Crystal & Space group & Case & Functional & Remark & Result & lab value \\
\hline
HfKTe$_{2}$ & R3m, No. 160 & - & DFT-r2SCAN & - & mass per unit volume 6.300 g cm⁻³; mean nearest-neighbor separation 3.055 Å; cell parameter a 4.133 Å; length of lattice vector c 25.28 Å; average nearest-neighbor distance at the 6-coordinate Hf site 2.926 Å & - \\
Co$_{2}$Cr$_{2}$GaIr$_{2}$Si & P$\bar{4}$m2, No. 115 & - & DFT-PBEsol & - & mass per unit volume 11.81 g cm⁻³; mean nearest-neighbor separation 2.503 Å; cell parameter a 4.097 Å; length of lattice vector c 5.901 Å; average nearest-neighbor distance at the 8-coordinate Cr site 2.525 Å & - \\
La2ScO2 & I4/mmm & - & DFT-r2SCAN & - & mass per unit volume 4.237 g cm⁻³; mean nearest-neighbor separation 2.694 Å; cell parameter a 4.026 Å; length of lattice vector c 17.16 Å; average nearest-neighbor distance at the 20-coordinate Sc site 4.370 Å & - \\
La$_{3}$Mg$_{3}$NiPd$_{2}$ & P$\bar{6}$2m, No. 189 & - & DFT-r2SCAN & - & mass per unit volume 5.972 g cm⁻³; mean nearest-neighbor separation 2.920 Å; cell parameter a 7.690 Å; length of lattice vector c 4.132 Å; average nearest-neighbor distance at the 9-coordinate Ni site 2.867 Å & - \\
BiRb$_{2}$S$_{4}$Y & P2/m, No. 10 & - & DFT-r2SCAN & - & mass per unit volume 4.403 g cm⁻³; mean nearest-neighbor separation 2.925 Å; cell parameter a 7.158 Å; lattice parameter b 4.108 Å; length of lattice vector c 8.012 Å; conventional unit-cell parameter β 107.1 degrees & - \\
Ni & Fm-3m & +0.5% biaxial strain in the (110) plane & DFT-PBEsol & - & mass per unit volume 9.341 g cm⁻³; mean nearest-neighbor separation 2.439 Å; minimum first-shell coordination distance d$_{min}$ of Ni 2.439 Å; longest Ni–X distance (X = first-shell neighbor) 2.460 Å; ε$_{⊥}$ (normal to the (110) plane) -0.354 % & unstrained Ni (Fm-3m): density = 8890 kg/m³ (298 K, 99.6% pure) \\
B2 MnPd & Pm$\bar{3}$m, No. 221 & ε$_{biax}$ = +1.2% in the (001) plane & DFT-PBEsol & not the ground state & mass per unit volume 9.311 g cm⁻³; mean nearest-neighbor separation 2.655 Å; minimum first-shell coordination distance d$_{min}$ of Mn 2.655 Å; longest Mn–X distance (X = first-shell neighbor) 2.655 Å; ε$_{⊥}$ (normal to the (001) plane) -2.799 % & - \\
Pd4In3Sn3 & P2/c & - & DFT-r2SCAN & - & mass per unit volume 9.095 g cm⁻³; mean nearest-neighbor separation 2.751 Å; cell parameter a 5.587 Å; lattice parameter b 9.140 Å; length of lattice vector c 8.054 Å; conventional unit-cell parameter β 90.84 degrees & - \\
Al$_{4}$IrRh$_{3}$ & P4/mmm, No. 123 & - & DFT-r2SCAN & - & mass per unit volume 9.537 g cm⁻³; mean nearest-neighbor separation 2.579 Å; cell parameter a 2.980 Å; length of lattice vector c 11.94 Å; average nearest-neighbor distance at the 8-coordinate Ir site 2.595 Å & - \\
ZnSiSbP & I212121 & - & DFT-PBEsol & - & mass per unit volume 4.513 g cm⁻³; mean nearest-neighbor separation 2.389 Å; cell parameter a 5.630 Å; lattice parameter b 5.727 Å; length of lattice vector c 11.24 Å; average nearest-neighbor distance at the 4-coordinate P site 2.353 Å & - \\
Ti & Fd-3m & - & DFT-r2SCAN & - & mass per unit volume 4.378 g cm⁻³; mean nearest-neighbor separation 2.835 Å; cell parameter a 7.581 Å; Ti-site bond distance averaged over the first neighbor shell 2.965 Å & Ti (α, hcp, P63/mmc): density = 4.51 g/cm³ (293 K) \\
HfZrTi2As2 & Cmcm & - & DFT-r2SCAN & - & mass per unit volume 8.165 g cm⁻³; mean nearest-neighbor separation 2.704 Å; cell parameter a 5.328 Å; lattice parameter b 14.77 Å; length of lattice vector c 5.328 Å & - \\